Q: What does r2SCAN-D4/SMD//B3LYP-D4 give for the reaction in which HO$_{2}$⁻ in water oxidizes the silicon–silicon bond of the Si model cluster SiH$_{2}$(OH)-SiH(SiH$_{3}$)$_{2}$ (stepwise oxidation mechanism, 3 additional explicit waters, etchant concentration 1 mol/L) (remark: this method missed its lab check; the change with temperature is unreliable)?
A: The log10 of the per-bond transition state theory rate in s⁻¹ at 80 °C in 1 M etchant is 8.0.